Q: What does PBE+D3(BJ) give for Hf2ZrS6 [#12] (remark: doubtful)?
A: The electron effective mass m* is 0.58 m_e.

Task: estimate the PBE+D3(BJ) result for a sheet of InGaSe2 [#186] (4 layers).
Answer: electron effective mass m* 0.14 m_e

Task: estimate the optB86b-vdW result for a sheet of WMoS3Se [#6] (1 layer) (remark: doubtful).
Answer: electron effective mass m* 0.49 m_e

Task: estimate the r2SCAN+D3(BJ) result for a sheet of Ga2TeSe [#186] (3 layers) (remark: doubtful).
Answer: electron effective mass m* 0.16 m_e

Task: estimate the LDA result for a sheet of Mo2S3Se.
Answer: electron effective mass m* 0.45 m_e

Task: estimate the LDA result for Cd2Zn8TeS5Se4 [#6].
Answer: electron effective mass m* 0.12 m_e

Q: What does PBEsol give for Cd4S2SeTe [#8]?
A: The electron effective mass m* is 0.07 m_e.

Task: estimate the PW91 result for Cd4ZnS5 [Cm].
Answer: electron effective mass m* 0.13 m_e

Task: estimate the r2SCAN result for a sheet of MoO3-II (3 layers).
Answer: electron effective mass m* 0.68 m_e

Q: What does rev-vdW-DF2 give for W3MoS4Te3Se [#6]?
A: The electron effective mass m* is 0.54 m_e.

Task: estimate the PBE result for Sc2AlGaO6 [#146].
Answer: electron effective mass m* 0.76 m_e

Q: What does PBEsol+D3(BJ) give for a sheet of BiBr3 [C2/m] (2 layers)?
A: The electron effective mass m* is 0.49 m_e.

Task: estimate the PBE+D3(BJ) result for SbSI [#62].
Answer: electron effective mass m* 0.33 m_e

Q: What does mBJ give for YScAl2O6 [#44]?
A: The electron effective mass m* is 1.88 m_e.

Q: What does LDA give for Al4As3P [#215]?
A: The electron effective mass m* is 0.31 m_e.

Q: What does optB88-vdW give for InGaAl5PAs6 [#8]?
A: The electron effective mass m* is 0.09 m_e.

Q: What does PBE give for YInAl6O12 [P1]?
A: The electron effective mass m* is 0.37 m_e.

Task: estimate the r2SCAN+D3(BJ) result for SnGeSi2O8 [#71].
Answer: electron effective mass m* 0.33 m_e

Q: What does WC give for Lu2GeSiO7 [#8]?
A: The electron effective mass m* is 0.43 m_e.

Task: estimate the PBEsol result for Ge4SnSiN8 [#160].
Answer: electron effective mass m* 0.42 m_e

Task: estimate the rVV10 result for In2SeS [#186] (remark: doubtful: the gap is so narrow that the bands may be inverted).
Answer: electron effective mass m* 0.07 m_e

Task: estimate the PBE+D3(BJ) result for a sheet of Sb4SeTe5 [#10] (2 layers).
Answer: electron effective mass m* 0.09 m_e

Task: estimate the GLLB-SC result for a sheet of Sb3Ga3Se6Te2S.
Answer: electron effective mass m* 0.31 m_e

Q: What does r2SCAN give for YScInN3 [#12]?
A: The electron effective mass m* is 0.43 m_e.